Simulation summary

Calculations on the ligand transfer F* + Hhfac → hfac* + HF, which hands hfac to the added Al atom (originally bonded to 5 F) on α-AlF3(01-12) with one added AlF3 unit (1.92 nm² cell) with r²SCAN+rVV10 yield a O-Al distance at the transition state (a bond that the reaction forms) of 1.93 Å, a H-F distance at the transition state (a bond that the reaction forms) of 1.09 Å, a H-O distance at the transition state (a bond that the reaction breaks) of 1.28 Å, a F-Al distance at the transition state (a bond that the reaction breaks) of 1.88 Å and a lower bound on the transition state's imaginary frequency of 403 cm-1.